Formula; Space group; Functional; λ at the reflectance dip [nm]; Reflectivity at the bottom of the spectral dip [%]
ZrMnRu2; P4/mmm, #123; r2SCAN; 670; 51